| Crystal | Symmetry | System | Theory | Remark | Result |
|---|---|---|---|---|---|
| GaP | F-43m | La migration by the interstitial mechanism, zinc-blende, charge +3 | DFT-r2SCAN | - | migration barrier in all three dimensions 0.63 eV |
| boron arsenide (BAs) | F-43m, #216 | diffusion of As-site N via As vacancies, zinc-blende, q = -1 | DFT-r2SCAN | In r2SCAN the search met a form with two or more host atoms on other elements' sites, 4.0 eV under the path's top; The lowest form's or the saddle's largest moves, in the smaller cell and then in HSE06, add up to over 0.8 Å, so HSE06's value is less sure; At the highest saddle the closed shell isn't the lowest electronic state; If the spin changes on the way, to 2 unpaired electrons, the barrier in r2SCAN could be as low as 6.27 eV | migration barrier in all three dimensions 6.57 eV |
| alumina (Al2O3) | C2/m, #12 | diffusion of O-site S via O vacancies, θ-phase, q = 0 | DFT-r2SCAN | only the highest hops were relaxed with spin polarisation | migration barrier at least along [0 1 0] 4.04 eV |
| TiO2 | P42/mnm | In migration by the interstitial mechanism, rutile, charge +3 | DFT-HSE06 | In r2SCAN a form with the displaced host atom further from the guest, or the host further rearranged, lies up to 0.5 eV below the lowest compact form; The two barriers count from different forms, which explains most of their difference | migration barrier in all three dimensions 1.65 eV |